(101) surface of α-cristobalite SiO2 bearing 2.4 trimethylsiloxy and 2.4 OH groups per square nanometer, C atom (in a molecule with no bond to the surface; bonded to H, C and N; 0.2 Å above the adsorbate-free surface's top heavy atom) of intact adsorbed imidazole, θ = 0.61 nm⁻² by PBEsol ΔSCF on r2SCAN+rVV10 geometries (remark: not checked against measurements; one of several forms of this termination) => core-level C 1s binding-energy shift (relative to C bonded to H, C and N in gaseous imidazole, 1.37 and 1.37 Å from its heavy neighbours) -0.49 eV
fluorine incorporated in place of oxygen in a low-density amorphous InGaZnO4 network (mass density 5.53 g/cm³), O site, first coordination shell in the undefected structure: 2 Ga (1.81, 1.90 Å) + 1 In (2.14 Å) by HSE06 (relaxed in HSE06) (remark: a learned potential made the glass; not checked against measurements; one site in one model) => Fermi level, counted upwards from the conduction band minimum, at which the ion takes two electrons and parts into a neutral O vacancy and a distant ion (charge +1) 0.26 eV
wurtzite BeO (P63mc), W on Be's site by DD-RSH-CAM => luminescence band width at 300 K for capture of a hole by the defect with charge +1 0.85 eV
HCl-modified H-Si(110) (originally one H on each top Si, 0.8 HCl/nm² added), recoil ejection of Cl from the surface, chlorine at a depth of 0.85 Å from the slab's highest atom, attached through 1 Cl–Si bond, recoiling perpendicularly outward, 0 K, 1.25 nm² cell by r2SCAN molecular dynamics (remark: this method missed its lab check on differences between elements' cohesive energies; from the kinematics of one elastic head-on hit from behind, so not a sputtering threshold) => minimum incident He ion energy to reach the recoil threshold 13.8 eV, minimum incident Ne ion energy to reach the recoil threshold 5.46 eV, minimum incident Ar ion energy to reach the recoil threshold 5.06 eV, minimum incident Kr ion energy to reach the recoil threshold 6.04 eV, minimum incident Xe ion energy to reach the recoil threshold 7.54 eV, minimum incident electron energy to transfer the threshold recoil energy 75.9 keV
α-AlF3(01-12) at its sixfold site, ligand transfer F* + SOCl2 → Cl* + SOFCl, which hands Cl to a top Al atom (originally bonded to 6 F), 1.92 nm² cell by HSE06-D3(BJ)//r2SCAN+rVV10 (remark: not checked against measurements) => initial-state adsorption energy E_ads (negative values indicate binding) -1.47 eV, energy of the separated products relative to the separated reactants 0.23 eV, reaction energy before product desorption, relative to the separated reactants -0.65 eV, energy to desorb the gaseous product 0.88 eV
Si2N2O (Cmc21), B on Si's site next to P on Si's site, charge 0, C1 symmetry, local vibrational mode: the highest of 2, mainly a stretch of O-P by RPBE at r2SCAN's lattice (remark: its lab check passed, but had no case like this; may lie within the host's longitudinal optical band) => harmonic wavenumber ν̃ 1195 cm⁻¹
AlGaSb2 (P-4m2), Br_Sb, alloy with an ordered atomic arrangement by r2SCAN+rVV10 with HSE06 band edges (remark: a charge may not be stable) => zero-phonon transition energy for hole capture by the q = +1 defect 0.78 eV, Franck–Condon shift for hole capture at charge +1 0.33 eV, average phonon energy for hole capture in charge state +1 17 meV, lower-bound Huang-Rhys factor for capture of a hole by the defect with charge +1 19.4, classical NMP hole-capture barrier (initial charge state +1) 0.16 eV, luminescence band width at 300 K for capture of a hole by the defect with charge +1 0.31 eV
a free-standing (111) film of 6 cation layers cut from monoclinic (P21/c) HfO2, bare, doped with 1 Si for Hf per 49 Å² cell, dopants in the middle layers by r2SCAN+rVV10 (remark: not checked against measurements) => mean doping-induced bond-vector change in cation layer 1 from the surface, averaged over both faces 0.04 Å, mean doping-induced bond-vector change in cation layer 2 from the surface, averaged over both faces 0.08 Å, mean doping-induced bond-vector change in cation layer 3 from the surface, averaged over both faces 0.22 Å
excess nitrogen atom in a-Ru70Ta30, average over structural realizations, fractional occupancy 0.5 at the lowest-energy site, at equilibrium in an ideal N2 atmosphere by RPBE on rescaled r2SCAN geometries (remark: not checked against measurements; the glass itself settled at a site, which makes this unsure; a most stable site has a host atom moved to another place, and a lower one may have been missed; a learned potential made the glass) => log₁₀(p/bar) of the gas at 25 °C -11.8, log₁₀(p/bar) of the gas at 100 °C -7.6, log₁₀(p/bar) of the gas at 400 °C -0.3
amorphous multicomponent oxide with In, Ga and Zn cations in a mole ratio of 3:1:2, In atom (bonded to 5 O; 2.77 Å from the defect) at interstitial H (charge -1; as a hydroxyl; nearest metals Ga at 2.3 Å, In at 2.6 Å, In at 2.8 Å, In at 2.8 Å and Ga at 3.0 Å) by r2SCAN meta-GGA (remark: not checked against measurements; a learned potential made the glass; it may ionize in a larger cell; metals trap two of the electrons, and in HSE06 such forms are almost never as stable as charge +1; without the cell's charged background, about 0.2 eV higher per unit of positive charge; with the core hole its sign may differ) => initial-state In 1s core-level binding energy shift relative to the In average in the defect-free film 0.60 eV, initial-state ΔBE(In 1s) vs. the same atom without the defect -0.06 eV
substitutional carbon (C_O) with additional hydrogen near the a-Al2O3/a-InGaZnO4 heterointerface, d_int = 0.1 Å (in a-InGaZnO4, from interface #2) by HISS (remark: one site in one model; includes a wider rearrangement of the stack; an unsure charge correction; its depth differs with its charge; the passivant doesn't stay bonded at the defect; not checked against measurements) => DFT reaction energy of passivation against H2 molecules, EF at mid-gap in amorphous InGaZnO4 (negative values exothermic) -1.72 eV
fluorinated (110)-oriented rutile SnO2 with a surface fluorine concentration of 9.3 atoms nm⁻², top Sn atom (originally bonded to 5 O and 1 F) carrying 1 Me2amd (the surface has 1 F fewer; Me2amd = N,N'-dimethylacetamidinate), 1.29 nm² surface cell by r2SCAN+rVV10 (remark: sensitive to the slab's thickness) => Bader charge on Sn 2.55 e, total ligand charge by Bader partitioning -0.28 e, outward movement of the Sn atom -0.02 Å, smallest bond length linking the tin atom to the surface 2.06 Å, no. of Sn-surface bonds left 5
Ge dangling bond (backed by two Ge and one Si) with added OH near the interface of SiO2 on relaxed Si0.25Ge0.75(001), 0.5 Å from interface 2 on the Si0.25Ge0.75 side by HSE06 hybrid DFT (remark: one site in one model; one charge is only metastable; a lower structure may be missing; the passivant doesn't stay bonded at the defect; the defect moves or rebonds away from this site; its rebonding leaves an atom further out short of a bond; its depth differs with its charge; this method missed its lab check) => energy of the 0/-1 transition level relative to the valence-band edge of Si0.25Ge0.75 1.41 eV
reaction Si3H8* → SiH3SiHSiH3* + H* on Si-terminated IrSi(011) (axes b < a < c) precovered with 4.4 PF3 per nm², surface cell area 1.57 nm² by harmonic transition-state theory on r2SCAN+rVV10//rev-vdW-DF2 (remark: the same calculation in rev-vdW-DF2 missed its lab check on clean surfaces' barriers; an adsorbate has partly split) => log10(k_rev/s⁻¹) at 300 °C, per site at unit coverages -5.5
hydroxylated monoclinic ZrO2(-111), with 4.5 bridging OH per nm², C atom (in C7H10NZr; bonded to 2 H, N and Zr) of the adsorbed product of the step O-Zr(C5H5)(NMe2)2* → O-Zr(C5H5)(NMeCH2)* + HNMe2 (earlier: ZrCp(NMe2)3 binds at O-H and loses NMe2 as HNMe2), coverage 0.75 per nm² by r2SCAN ΔSCF on r2SCAN+rVV10 geometries (remark: not checked against measurements; the product may have lower forms) => ΔEB(C 1s) vs. gas-phase CpZr[N(CH3)2]3 (C bonded to 3 H and N) -2.79 eV, initial-state part of the C 1s shift (relative to C bonded to 3 H and N in gaseous ZrCp(NMe2)3) -0.87 eV, screening contribution to the C 1s CLS vs. C bonded to 3 H and N in gas-phase cyclopentadienyl tris(dimethylamido)zirconium -1.92 eV
reaction AlCl3* → AlCl2* + Cl* on Al-terminated θ-CuAl2(001) precovered with 2.2 acac per nm², 1.83 nm² cell, acac: acetylacetonate by RPBE//rev-vdW-DF2 (remark: the saddle has no imaginary mode on a rigid slab; the surface itself rearranges; counts from the reactant's rearranged layer; the top may be too high, as its layer is in a higher form than the reactant's; the clean surface's cell may differ in width) => transition-state destabilisation relative to the clean surface, both energies referenced to the gas (positive = less stable) 0.91 eV
Ge(111) whose top-layer Ge atoms each carry one H, etch step (*Ge)GeF3 + H(g) → *Ge• + GeHF3(g) (H• breaking the last Ge-Ge back bond), 1.25 nm² surface cell by r2SCAN+rVV10 (remark: not checked against measurements) => energy of the separated products relative to the separated reactants -0.77 eV, reaction energy before product desorption, relative to the separated reactants -1.05 eV, energy to desorb the gaseous product 0.29 eV
tetragonal P4mm PbZr0.5Ti0.5O3(001) ferroelectric capacitor with Pd(001) electrodes under short-circuit boundary conditions, 16 cation planes thick, ending in (Zr,Ti)O2 below and PbO above, ordered alloy, fcc Pd strained to fit the film, single domain by r2SCAN+rVV10 (remark: not checked against measurements; sensitive to the k-mesh; sensitive to spin; an interface reacted) => difference in electron barrier height averaged over both contacts (upward minus downward polarisation) 0.78 eV
gaseous BCl2(AsH3), name: (arsine)dichloroboron by G0W0@ωB97X-D3(BJ)//ωB97X-D3(BJ) (remark: not checked against measurements) => negative of the energy of occupied level 13 relative to vacuum, counted from the highest, degenerate levels grouped 16.6 eV, negative of the energy of occupied level 14 relative to vacuum, counted from the highest, degenerate levels grouped 22.5 eV, negative of the energy of occupied level 15 relative to vacuum, counted from the highest, degenerate levels grouped 24.7 eV, negative of the energy of occupied level 16 relative to vacuum, counted from the highest, degenerate levels grouped 25.5 eV
CaF2(s) (Fm-3m), etch reaction CaF2(s) + 2 CO(g) → CaF2(CO)2(g) by rev-vdW-DF2//r2SCAN+rVV10 (remark: only r2SCAN+rVV10 has a lab check's verdict) => net reaction energy per atom removed 3.43 eV
amorphous In-Ga-O with In:Ga = 1:1, O atom (bonded to 2 In and 1 Ga at 1.79 to 2.14 Å), pristine, quenched model 5 by HSE06 on r2SCAN geometries (remark: such values missed their lab check; a learned potential made the glass) => nuclear quadrupole coupling constant C_Q of ¹⁷O 5.32 MHz
amorphous In-Ga-O with In:Ga = 1:2, O atom (bonded to 1 In and 2 Ga; 3.10 Å from the defect) at interstitial H (charge -1; as a hydroxyl; nearest metals Ga at 2.5 Å, In at 2.7 Å, Ga at 2.8 Å, Ga at 3.0 Å and In at 3.1 Å) by r2SCAN meta-GGA (remark: such values missed their lab check; a learned potential made the glass; metals trap two of the electrons, and in HSE06 such forms are almost never as stable as charge +1) => nuclear quadrupole coupling constant C_Q of ¹⁷O 4.47 MHz, ηQ 0.69
ferroelectric orthorhombic HfO2, C_O–Ta_Hf center, ground-state structure at each charge state q by DD-r2SCAN (remark: its two charges lie on unlike sites or axes; not checked against measurements) => (-1/-3) transition level above the valence band 5.85 eV, ∂(ε(-1/-3) − E_VBM)/∂P 23 meV/GPa, pressure coefficient of the depth of the (-1/-3) charge transition level below the conduction band edge -12 meV/GPa
BaO3Ti (P4mm), tetragonal perovskite structure, tensile loading in the [111] direction, all other stress components relaxed by DFT (PBEsol) (remark: not checked against measurements; in r2SCAN the structure is unstable, or nearly so, even before it's strained; earlier instabilities weren't tested) => engineering strain corresponding to the ideal tensile strength 12.5 %
defect complex of an oxygen vacancy and an added hydrogen atom near the a-La2O3/a-SiO2 heterointerface, d_int = 1.8 Å (in a-La2O3, from interface #1) by r2SCAN meta-GGA (remark: one site in one model; the passivant doesn't stay bonded at the defect; includes a wider rearrangement of the stack; an unsure charge correction; the same calculation in HSE06 missed its lab check) => Fermi level above the amorphous La2O3 VBM at which charge states +3 and +1 have equal formation energy 2.39 eV
AlN(0001) with 3/4 ML of F (1 ML = one per top-layer Al atom), Mo atom (bonded to 2 O and 2 Cl, and to F of the surface) of intact adsorbed MoO2Cl2, θ = 1.00 nm⁻² by PBEsol ΔSCF on r2SCAN+rVV10 geometries (remark: not checked against measurements; the slab has an unscreened polarization field; a bond of the surface opens; less sure, as electrons probably drifted into a level that the hole pulls down; less sure for a transition metal in a compound) => Mo 3d5/2 core-level shift relative to Mo bonded to 2 O and 2 Cl in gas-phase MoO2Cl2 0.13 eV
Si0.5Ge0.5(100) with Si–OH and Ge–H on every dimer, alternating sides along the dimer row, N atom (in C8H26N4Sn; bonded to H, 2 C and Sn; donating an H bond to O; N-C 1.47 Å, N-Sn 2.44 Å) of reacted Sn(NMe2)4 (turned into C8H26N4Sn (with H2 from the slab, on Ge)), θ = 0.82 nm⁻² by r2SCAN on r2SCAN+rVV10 geometries (remark: one random arrangement of the alloy; other products may be lower) => atoms-in-molecules (AIM) charge on N in the ground state -1.21 e, Bader charge of N with the core hole (hole charge included) -1.23 e, number of electrons gained by the adsorbate on core-hole formation from Bader analysis, which overestimates the charge transfer 0.23
the reaction Al(CH3CH(CH2)CH3)2(Cp)* → Al(CH3CH(CH2)CH3)2* + (Cp)* on Al-terminated D023-ZrAl3(110) by RPBE//rev-vdW-DF2 (remark: this method puts whole depositions too far uphill) => energy change of the surface reaction, each species adsorbed on its own -0.92 eV
planar-constrained hexagonal h-AlN with 8.33% of the cations replaced by Ca and 8.33% by Hf, epitaxially strained to the (0001) plane of the wurtzite phase at -2% biaxial strain, single Al40Ca4Hf4N48 SQS by r2SCAN+rVV10 => volume per cation site 20.06 Å³, lattice parameter ratio c/a 1.498, (σxx + σyy)/2 with z along the plane normal, tensile positive -39.6 GPa
hexagonal La2O3, N_O–v_La center, charge -3, spin 1/2, on the O site with 6 La at a mean 2.73 Å, about C1 symmetry, nucleus: La with 6 O at 2.28 to 2.84 Å and 1 N at 2.73 Å, 2.73 Å from the atom with the most spin, mean of 2 alike by DD-PBE0 on HSE06 geometries (remark: the isotropic part lacks core polarization) => isotropic part of the ¹³⁹La hyperfine tensor -15.5 MHz, anisotropic ¹³⁹La hyperfine coupling constant b (A∥ = a + 2b) 3.10 MHz
4H-CSi, Al_Si–F_i center, 4H polytype, charge -1, spin 1/2, on the hexagonal site of Si, about C1 symmetry, nucleus: Si with 4 C at 1.83 to 1.89 Å, 1.83 Å from the atom with the most spin, mean of 2 alike by HSE06 hybrid DFT (remark: this charge is never the stable one; the isotropic part lacks core polarization) => isotropic part of the ²⁹Si hyperfine tensor 29.3 MHz, anisotropic HF interaction constant b for ²⁹Si (defined by A∥ = a + 2b) -1.22 MHz
amorphous In-Zn-O with In:Zn = 2:1, O atom (bonded to 2 In and 2 Zn; 3.53 Å from the defect) at interstitial H (charge +1; as a hydroxyl; nearest metals In at 2.6 Å, In at 2.6 Å, In at 2.7 Å, Zn at 2.8 Å and Zn at 2.9 Å) by r2SCAN meta-GGA (remark: such values missed their lab check; a learned potential made the glass) => nuclear quadrupole coupling constant C_Q of ¹⁷O -2.58 MHz, ηQ 0.84